With HSE06, we obtain for Ru substituting for B in c-BN a d_min(Ru–N), q = +1 of 1.82 Å, a Ru off-site displacement, q = +1 of 0.02 Å, a d_min(Ru–N), q = 0 of 1.85 Å, a Ru off-site displacement, q = 0 of 0.11 Å, a d_min(Ru–N), q = -1 of 1.87 Å and a Ru off-site displacement, q = -1 of 0.05 Å.